Heusler FeCo<sub>2</sub>Sn [Fm-3m]
functional: DFT-LDA
formation energy per atom: 0.0 eV per atom

orthorhombic Nb<sub>2</sub>Pd<sub>2</sub>LiAg [Amm2]
functional: DFT (PBEsol)
remark: without LO-TO splitting
maximum zone-center phonon frequency (no LO-TO splitting): 437 cm^-1